Computed values

Crystal & Symmetry & Case & Functional & Remark & Distance between In and its nearest neighbor Te in the +1 charge state [angstrom] & In dopant offset from the lattice site at q = +1 [angstrom] & Distance between In and its nearest neighbor Te in the 0 charge state [angstrom] & In dopant offset from the lattice site at q = 0 [angstrom] & Distance between In and its nearest neighbor Te in the -1 charge state [angstrom] & In dopant offset from the lattice site at q = -1 [angstrom] \\
\hline
ordered Mg0.75Cd0.25Te & P-43m, #215 & indium-on-cadmium substitution, chemically ordered alloy & r²SCAN+rVV10 & this charge state isn't settled & 2.80 & 0.00 & 2.97 & 0.02 & 3.00 & 1.87 \\